Calculated properties

1. RbLa2AgTe4 (Cmcm): r2SCAN+rVV10 mean Bader charge (Rb) 0.80 e, mean Bader charge (Ag) 0.04 e, mean Bader charge (La) 1.75 e, mean Bader charge (Te) -1.08 e
2. BaCrF4 (C2/m): r2SCAN+U mean Bader charge (Ba) 1.74 e, mean Bader charge (Cr) 1.54 e, mean Bader charge (F) -0.82 e